Crystal  Case  Method  Remark  Change in E_ads with respect to the pristine surface (positive = less strongly bound) [eV]
Mo(CH2CHCHCH2) adsorbed on Mo(110) precovered with 8.0 O per nm²  1.12 nm² cell  optB88-vdW//rev-vdW-DF2  the same calculation in rev-vdW-DF2 missed its lab check on clean surfaces; it binds differently on the clean surface  1.34
Ru(CO)5 adsorbed on Ru(0001) precovered with 10.1 O per nm²  1.59 nm² cell  r²SCAN+rVV10//rev-vdW-DF2  the same calculation in rev-vdW-DF2 missed its lab check on clean surfaces; an adsorbed state may be short-lived; a ligand is bound by another atom than usual; it may split as it lands  2.58